DFT results

Task: estimate the DFT-r2SCAN result for PdZr2S4 [Cm].
Answer: m_h* along the heaviest direction 1.25 m_e, splitting between the top two valence bands at the VBM 0.30 eV, smallest splitting between the lowest and next conduction bands near the conduction band minimum 0.32 eV, minimum splitting between the top two valence bands near the VBM 0.05 eV, direction-averaged effective mass of electrons or holes, whichever is heavier (r2SCAN) 0.84 m_e and r2SCAN contrast between electron and hole directions 2.4

Q: What does DFT-r2SCAN give for kyawthuite (BiSbO4)?
A: The m_h* along the heaviest direction is 9.94 m_e, the splitting between the top two valence bands at the VBM is 0.26 eV, the smallest splitting between the lowest and next conduction bands near the conduction band minimum is 0.74 eV and the minimum splitting between the top two valence bands near the VBM is 0.10 eV.

Q: What does r2SCAN+rVV10 give for CaLu2Se4 [P2/m]?
A: The m_h* along the heaviest direction is 1.34 m_e, the splitting between the top two valence bands at the VBM is 0.05 eV, the smallest splitting between the lowest and next conduction bands near the conduction band minimum is 1.66 eV and the minimum splitting between the top two valence bands near the VBM is 0.00 eV.

Q: What does DFT-r2SCAN give for CaBiS2I [C2/m]?
A: The m_h* along the heaviest direction is 3.71 m_e, the splitting between the top two valence bands at the VBM is 0.28 eV, the smallest splitting between the lowest and next conduction bands near the conduction band minimum is 0.64 eV, the minimum splitting between the top two valence bands near the VBM is 0.16 eV and the electron effective mass averaged in the layer plane from r2SCAN is 0.32 m_e.

Q: What does r2SCAN+rVV10 give for cubic perovskite TlMnCl3 [Pm-3m]?
A: The m_h* along the heaviest direction is 2.56 m_e, the splitting between the top two valence bands at the VBM is 0.00 eV, the smallest splitting between the lowest and next conduction bands near the conduction band minimum is 0.14 eV, the minimum splitting between the top two valence bands near the VBM is 0.00 eV, the absolute CBM offset between spin channels is 0.00 eV and the depth of the highest opposite-spin valence state below the valence band maximum is 0.00 eV.

Task: estimate the a calculation of effective masses (r2SCAN on HSE06's structure, without spin-orbit coupling) result for Li2Mg4O5 [R-3m] (remark: or more).
Answer: m_h* along the heaviest direction 50 m_e

Task: estimate the a calculation of effective masses (r2SCAN on HSE06's structure, without spin-orbit coupling) result for ZnScGaO4 [R3m] (remark: or more).
Answer: m_h* along the heaviest direction 50 m_e

Q: What does DFT-r2SCAN give for Ba2InTaO6 [Fm-3m]?
A: The m_h* along the heaviest direction is 2.14 m_e, the splitting between the top two valence bands at the VBM is 0.00 eV, the smallest splitting between the lowest and next conduction bands near the conduction band minimum is 0.00 eV and the minimum splitting between the top two valence bands near the VBM is 0.00 eV.

Q: What does r2SCAN+rVV10 give for chalcopyrite ZnSiAs2?
A: The m_h* along the heaviest direction is 0.39 m_e, the splitting between the top two valence bands at the VBM is 0.13 eV, the smallest splitting between the lowest and next conduction bands near the conduction band minimum is 0.16 eV, the minimum splitting between the top two valence bands near the VBM is 0.06 eV and the average effective mass of the heavier carrier is 0.35 m_e.

Q: What does DFT-r2SCAN give for sulvanite Cu3NbS4?
A: The m_h* along the heaviest direction is 0.98 m_e, the splitting between the top two valence bands at the VBM is 0.00 eV, the smallest splitting between the lowest and next conduction bands near the conduction band minimum is 0.54 eV and the minimum splitting between the top two valence bands near the VBM is 0.00 eV.

Q: What does DFT-r2SCAN give for In2S3 [R3m]?
A: The m_h* along the heaviest direction is 7.81 m_e, the hole DOS mass is 7.33 m_e, the splitting between the top two valence bands at the VBM is 0.27 eV and the minimum splitting between the top two valence bands near the VBM is 0.00 eV.

Task: estimate the r2SCAN+rVV10 result for RbAg3Se2 [C2/m].
Answer: m_h* along the heaviest direction 5.76 m_e, splitting between the top two valence bands at the VBM 0.25 eV, smallest splitting between the lowest and next conduction bands near the conduction band minimum 1.25 eV, minimum splitting between the top two valence bands near the VBM 0.02 eV, average effective mass of the heavier carrier 0.72 m_e and electron vs. hole anisotropy contrast 10.7